r2SCAN gives PbGe9 (I-4m2) (-0.5% (100) biaxial strain) a DOS within ~0.2 eV of EF of 0.038 states/eV per atom, a strain-induced change in total energy of 0.612 meV atom⁻¹ and an average of the two in-plane principal stresses (tension taken as positive) of -0.673 GPa.